{"compound": "Ti6CSb2 (111) surface", "space_group": "Fm-3m", "system": "9.6 Å thin film", "method": "HSE06 hybrid DFT", "workfunction [eV]": 4.02}
{"compound": "Ti4CuBi2 (101) surface", "space_group": "I4/mcm", "system": "6.5 Å thin film", "method": "DFT (PBEsol)", "workfunction [eV]": 3.89}
{"compound": "Y3Pd2Al", "space_group": "P4/mmm", "system": "(101) surface, 9.9 Å film", "method": "v2-sregTM", "workfunction [eV]": 3.52}
{"compound": "Ti2PdSi2 (100) surface", "space_group": "P4/mbm", "system": "6.2 Å thin film", "method": "optB86b-vdW", "workfunction [eV]": 3.94}
{"compound": "LaRu2GeSi (100) surface", "space_group": "I4mm", "system": "6.3 Å thin film", "method": "HSE06 hybrid DFT", "workfunction [eV]": 4.11}
{"compound": "PdNi4", "system": "(110) film, about 9 Å thick ({100} on the underlying cubic axes), with Pt for the outermost Pd", "method": "r2SCAN meta-GGA", "workfunction [eV]": 5.12}
{"compound": "Ni2AuCuSn4 (10-10) surface", "space_group": "P-3m1", "system": "7.0 Å thin film", "method": "r2SCAN meta-GGA", "workfunction [eV]": 4.26}
{"compound": "TiNb2Mo6 (010) surface", "space_group": "P-1", "system": "13.3 Å thin film", "method": "HISS", "workfunction [eV]": 4.59}
{"compound": "TiNb2N3 (11-20) surface", "space_group": "P-6m2", "system": "8.7 Å thin film", "method": "rev-vdW-DF2", "workfunction [eV]": 4.24}
{"compound": "ordered Hf0.6Ti0.4S2", "system": "substitutional P on the S site (site 3 of 5) in a sheet, on 1 of 20 sublattice sites", "method": "r2SCAN meta-GGA", "remark": "doubtful", "workfunction [eV]": 6.50}
{"compound": "Zr4NbC4", "system": "(001) film, approximately 9 Å thick, indexed in the unit cell of the ordered structure", "method": "HSEsol", "remark": "doubtful: this k-mesh is coarse for a metal", "workfunction [eV]": 3.45}
{"compound": "NbVMo3 (010) surface", "space_group": "Cmcm", "system": "15.6 Å thin film", "method": "HSE06 hybrid DFT", "workfunction [eV]": 3.66}
{"compound": "NbMn4P2", "space_group": "P42/mnm", "system": "(001) surface, 5.4 Å film", "method": "r2SCAN+rVV10", "workfunction [eV]": 4.62}
{"compound": "SnTe2", "space_group": "P-3m1", "system": "(0001) surface, 11.4 Å film", "method": "HISS", "workfunction [eV]": 5.24}
{"compound": "ZrTe", "space_group": "P4/nmm", "system": "sheet, layer count 2", "method": "r2SCAN+rVV10", "workfunction [eV]": 3.67}
{"compound": "Mo2GeSi3", "space_group": "P4mm", "system": "(110) surface, 6.8 Å film", "method": "mBEEF", "workfunction [eV]": 4.36}
{"compound": "Pd4AuZn5", "space_group": "P4/mmm", "system": "(110) surface, 6.1 Å film", "method": "optB88-vdW", "workfunction [eV]": 4.82}
{"compound": "Sr3PdCu", "space_group": "P21/m", "system": "(010) surface, 8.3 Å film", "method": "DFT-LDA", "workfunction [eV]": 1.85}
{"compound": "Pt2SSe3", "system": "As substituting for Se (site 2 of 2) in a sheet, 1 in 12", "method": "mTASK", "remark": "doubtful", "workfunction [eV]": 5.46}
{"compound": "SrFeN2", "system": "(110) film, film thickness ~9 Å, plane indexed on the ordered lattice, As replacing the outermost N atoms", "method": "HSE06 hybrid DFT", "workfunction [eV]": 3.09}
{"compound": "Hf3ZrC2N2 (010) surface", "space_group": "C2/m", "system": "6.5 Å thin film", "method": "HSE06 hybrid DFT", "workfunction [eV]": 3.22}
{"compound": "Hf4Ru5Sn (110) surface", "space_group": "P4/mmm", "system": "9.1 Å thin film", "method": "HSE06 hybrid DFT", "workfunction [eV]": 4.45}
{"compound": "Sc2HfIn (110) surface", "space_group": "P4/mmm", "system": "9.2 Å thin film", "method": "DFT (PBEsol)", "workfunction [eV]": 3.75}
{"compound": "ordered Ta0.5Nb0.5W3 (010) surface", "space_group": "Imm2", "system": "6.7 Å thin film", "method": "r2SCAN meta-GGA", "workfunction [eV]": 4.85}